Within HSE06 hybrid DFT, ordered Ba0.5Sr0.5(001) surface (Fd-3m) (9.6 Å thick) (remark: doubtful) is found to have a density of states within about 0.2 eV of the Fermi energy of 1.160 states/eV per atom. Within TASK, SrGaSi (P-6m2) is found to have a density of states within about 0.2 eV of the Fermi energy of 0.283 states/eV per atom and an average Fermi velocity of 7.217 10⁵ m/s. Within optPBE-vdW, the (010) surface of BaSr2RhO5 (Immm) (11.9 Å film) (remark: doubtful: the run may have ended in a false, metastable or unconverged electronic or spin state) is found to have a density of states within about 0.2 eV of the Fermi energy of 0.546 states/eV per atom and a maximum local spin moment of 0.000 Bohr magnetons. The (110) surface of Ca5RhPd4 (P4/mmm) (9.9 Å film) was studied in DFT (PBEsol), where its density of states within about 0.2 eV of the Fermi energy equals 0.399 states/eV per atom. Within DFT (PBEsol), a (110) film of CoTi2Se4 (about 10 Å thick) is found to have a density of states within about 0.2 eV of the Fermi energy of 0.582 states/eV per atom, a spin polarization near the Fermi level of -21.57 % and a maximum local spin moment of 0.813 Bohr magnetons. Au5Zn2Al2 (C2/m) was studied in HSE12s, where its density of states within about 0.2 eV of the Fermi energy equals 0.217 states/eV per atom. HfB (Cmcm) was studied in optB86b-vdW, where its density of states within about 0.2 eV of the Fermi energy equals 0.540 states/eV per atom and its average Fermi velocity equals 4.193 10⁵ m/s. Within r²SCAN+SOC, TaNbMoP3 (Cm) is found to have a density of states within about 0.2 eV of the Fermi energy of 0.376 states/eV per atom. Within r2SCAN meta-GGA, SrPtSb(11-20) surface (P-6m2) (4.5 Å thick) (remark: doubtful) is found to have a density of states within about 0.2 eV of the Fermi energy of 0.764 states/eV per atom. Within HSE06 hybrid DFT, YSc2Te4 (C2/m) is found to have a density of states within about 0.2 eV of the Fermi energy of 0.389 states/eV per atom. HfTaSi (P4/nmm) was studied in SCAN+rVV10, where its density of states within about 0.2 eV of the Fermi energy equals 0.387 states/eV per atom. ScZrAl (I4mm) was studied in DFT (PBEsol), where its density of states within about 0.2 eV of the Fermi energy equals 0.777 states/eV per atom, its average Fermi velocity equals 3.339 10⁵ m/s, its Voigt–Reuss–Hill shear modulus equals 46.54 GPa, its VRH Young's modulus equals 118.8 GPa, its C11 equals 147.8 GPa and its C12 equals 35.03 GPa. Within WC, ScAuZnIn (F-43m) (remark: doubtful) is found to have a density of states within about 0.2 eV of the Fermi energy of 0.368 states/eV per atom and an average Fermi velocity of 7.172 10⁵ m/s. Within r²SCAN+SOC, PdAu(100) surface (Pmma) (7.0 Å thick) is found to have a density of states within about 0.2 eV of the Fermi energy of 0.814 states/eV per atom. TaVMoC2(11-20) surface (R3m) (4.5 Å thick) was studied in HSE06 hybrid DFT, where its density of states within about 0.2 eV of the Fermi energy equals 0.292 states/eV per atom. Mg2Ag3In(11-20) surface (P-3m1) (9.4 Å thick) was studied in r2SCAN meta-GGA (remark: doubtful), where its density of states within about 0.2 eV of the Fermi energy equals 0.405 states/eV per atom. Within DFT (PBEsol), Ni2CuGe4(10-11) surface (R-3m) (9.8 Å thick) is found to have a density of states within about 0.2 eV of the Fermi energy of 0.346 states/eV per atom. Within DFT (PBEsol), the (110) surface of CoPtZn2 (Fm-3m) (8.3 Å film) is found to have a density of states within about 0.2 eV of the Fermi energy of 0.895 states/eV per atom and a maximum local spin moment of 1.325 Bohr magnetons. YAlSi2 (P-3m1) was studied in HSE06 hybrid DFT, where its density of states within about 0.2 eV of the Fermi energy equals 0.247 states/eV per atom. Within DFT (PBEsol), Cu2P(111) surface (Fm-3m) (15.6 Å thick) is found to have a density of states within about 0.2 eV of the Fermi energy of 0.442 states/eV per atom. Within DFT-LDA, a (10-10) film of Hf2Ni4ZnGa (about 10 Å thick, with Pt for the outermost Ni) (remark: doubtful) is found to have a density of states within about 0.2 eV of the Fermi energy of 0.456 states/eV per atom. In2SbSe (P4/mmm) was studied in DFT-LDA, where its density of states within about 0.2 eV of the Fermi energy equals 0.341 states/eV per atom and its average Fermi velocity equals 9.400 10⁵ m/s. A nanosheet of Hf3TaS2Se6 (P2/m) (thickness of 2 layers) was studied in r²SCAN+D3(BJ) (remark: doubtful), where its density of states within about 0.2 eV of the Fermi energy equals 0.346 states/eV per atom. La2NiAl4Ge2(100) surface (I4/mmm) (8.5 Å thick) was studied in DFT (PBEsol), where its density of states within about 0.2 eV of the Fermi energy equals 0.561 states/eV per atom. Sr2Ca2In2N(110) surface (I41/amd) (3.6 Å thick) was studied in r²SCAN+D3(BJ)-ATM, where its density of states within about 0.2 eV of the Fermi energy equals 0.762 states/eV per atom. Sc5GeTe4(100) surface (I4/m) (9.1 Å thick) was studied in HSE03, where its density of states within about 0.2 eV of the Fermi energy equals 0.510 states/eV per atom. Mn3Cu4Ge2(10-10) surface (P-62m) (17.9 Å thick) was studied in DFT (PBEsol), where its density of states within about 0.2 eV of the Fermi energy equals 0.510 states/eV per atom, its spin polarization near the Fermi level equals -13.58 % and its maximum local spin moment equals 3.479 Bohr magnetons. Hf2V3Fe(10-10) surface (P63/mmc) (13.3 Å thick) was studied in r2SCAN meta-GGA, where its density of states within about 0.2 eV of the Fermi energy equals 0.889 states/eV per atom. Within BEEF-vdW, a (11-20)-oriented slab of PdAgSn2 (≈10 Å thick, Sn → Bi substitution at the outermost Sn sites) is found to have a density of states within about 0.2 eV of the Fermi energy of 0.424 states/eV per atom. Sc3Ir2Ni (P4/mmm) was studied in HSE06 hybrid DFT, where its density of states within about 0.2 eV of the Fermi energy equals 0.280 states/eV per atom. Within DFT (PBEsol), TiCu3 (P63/mmc) is found to have a density of states within about 0.2 eV of the Fermi energy of 0.983 states/eV per atom, a Voigt–Reuss–Hill shear modulus of 40.40 GPa, a VRH Young's modulus of 111.6 GPa, a C11 of 196.1 GPa, a C12 of 158.0 GPa and a C13 of 104.1 GPa. Within r2SCAN meta-GGA, a (101)-oriented slab of RuIrCu (≈10 Å thick, Cu → Ni substitution at the outermost Cu sites) is found to have a density of states within about 0.2 eV of the Fermi energy of 1.025 states/eV per atom.